Computed values

CGe3 (P-4m2)
functional: vdW-DF-cx
formation energy: 0.51 eV atom⁻¹